First-principles data

## NbMo4 [R-3m]
GGA-PBEsol results
elastic stiffness coefficient c33: 390.9 GPa
elastic stiffness coefficient c44: 137.2 GPa
Poisson's ratio (Hill): 0.303
longitudinal wave velocity of the polycrystalline aggregate: 6.448 km s⁻¹
polycrystalline shear wave velocity: 3.428 km s⁻¹
Debye temperature from elastic constants: 455.4 K
measured: Nb0.2Mo0.8 (alloy, bcc, Im-3m): Debye temperature 461 K (calorimetric)

## MgTi2B6 [P6/mmm, No. 191]
PET-MAD-S 1.6 (machine-learned potential) results
E_form: -0.8 eV atom⁻¹